Task: estimate the hybrid DFT (HSE06) result for Cᵢ in AlN (charge +3, spin 1/2, about C3v symmetry, nucleus: Al with 4 N at 1.81 to 1.94 Å and 1 C at 2.24 Å, 2.24 Å from the atom with the most spin, mean of 3 alike) (remark: this charge is never the stable one; a lower, rearranged state exists; the isotropic part lacks core polarization).
Answer: smallest-magnitude principal value of the ²⁷Al hyperfine tensor 0.58 MHz, intermediate-magnitude principal value of the ²⁷Al hyperfine tensor 1.29 MHz and aluminum-27 A-tensor principal value with the largest magnitude 2.19 MHz

Q: What does hybrid DFT (HSE06) give for V_Al in θ-Al₂O₃ (charge -1, spin 1, on the Al site with 4 O at a mean 1.77 Å, about C2h symmetry, nucleus: Al with 4 O at 1.74 to 1.81 Å, 3.36 Å from the atom with the most spin, mean of 4 alike) (remark: the isotropic part lacks core polarization)?
A: The smallest-magnitude principal value of the ²⁷Al hyperfine tensor is 0.14 MHz, the intermediate-magnitude principal value of the ²⁷Al hyperfine tensor is -0.41 MHz and the aluminum-27 A-tensor principal value with the largest magnitude is -0.58 MHz.